Computed values

r2SCAN predicts that B on Ga's site next to interstitial N in wurtzite GaN (space group P63mc) (charge 0, Cs symmetry, local vibrational mode: the 6th highest of 10, mostly of atoms other than the defect's N and B, in a phonon gap) (remark: its lab check passed, but had no case like this) has a change in harmonic wavenumber when the defect's boron-11 atom is replaced by boron-10 of 2.0 cm-1 and a Δω_harm (¹⁴N → ¹⁵N, one N at 1.36 Å from the defect N) of -4.9 cm-1.

r2SCAN predicts that Ga on Zr's site next to Si on Zr's site in monoclinic ZrO2 (space group P21/c) (charge -1, C1 symmetry, local vibrational mode: the 2nd highest of 3) (remark: its lab check passed, but had no case like this) has an isotopic shift Δν in the harmonic approximation (³⁰Si relative to ²⁸Si at the Si atom of the defect) of -8.2 cm-1.

r2SCAN gives B on Si's site next to B on Si's site in 3C-SiC (space group F-43m) (3C polytype, charge -1, Cs symmetry, local vibrational mode: the highest of 4, mostly of atoms other than the defect's B and B, in a phonon gap) (remark: its lab check passed, but had no case like this) a harmonic isotope shift for ¹¹B → ¹⁰B at both B atoms of the defect of 1.7 cm-1.